First-principles data

At the HSE06 hybrid DFT level, a Ga dangling bond (backed by two As and one O) with added H near the interface of Al2O3 on Ga-terminated GaAs(001) (GaAs side, 0.7 Å from interface 1, i.e. the upper (001) face of GaAs with cation termination meeting Al2O3) (remark: one site in one model; shallow levels aren't counted; a lower structure may be missing) shows an equilibrium defect charge state across the full band gap of GaAs of 0.00 e.